{"formula": "tetragonal Pd2PtAu9", "sg": "P4/mmm", "xc": "r²SCAN", "wavelength of the reflectance dip [nm]": 520, "reflectance at the dip [%]": 49}
{"formula": "CsRb2V3F12", "sg": "P-1", "xc": "r²SCAN+U", "Rb quadrupolar coupling magnitude [MHz]": 8.48, "highest Rb NQR frequency [MHz]": 4.30}
{"formula": "tetragonal La2Pd3PtAl4", "sg": "P-4m2", "xc": "r²SCAN", "Pt 5d orbital occupancy per atom": 9.0, "Pt 5d-band center vs. E_F (occupied states) [eV]": -3.79, "Al 3p orbital occupancy per atom": 2.0, "Al 3p-band center vs. E_F (occupied states) [eV]": -2.77}
{"formula": "monoclinic Rb2Np2SnSe6", "sg": "C2/m", "xc": "r²SCAN+rVV10", "formation energy from the elements [eV per atom]": -1.41}
{"formula": "Ba2MgZn4Al3", "sg": "P-4m2", "xc": "r²SCAN", "resistivity–mean free path product along the worst axis [×10⁻¹⁶ Ω m²]": 20.7, "degree of spin polarization of the current [%]": 8}
{"formula": "monoclinic InTiVF6", "sg": "C2/c", "xc": "r²SCAN+U", "C44 [GPa]": 9.4, "C55 [GPa]": 9.6, "C66 [GPa]": 8.0, "C15 [GPa]": -2.8, "C25 [GPa]": 3.5, "C35 [GPa]": 0.2}
{"formula": "cubic strontium stannate", "xc": "r²SCAN", "Sn 5s orbital occupancy per atom": 0.6, "mean energy of the filled tin 5s states measured from the valence band edge [eV]": -6.87, "Sn 5p orbital occupancy per atom": 0.9, "mean energy of the filled tin 5p states measured from the valence band edge [eV]": -3.96, "O 2p orbital occupancy per atom": 5.2, "mean energy of the filled oxygen 2p states measured from the valence band edge [eV]": -1.90}
{"formula": "Cs2S2O8", "sg": "P21/c", "xc": "r²SCAN", "average Cs Bader charge [e]": 0.93, "average S Bader charge [e]": 3.95, "average O Bader charge [e]": -1.22}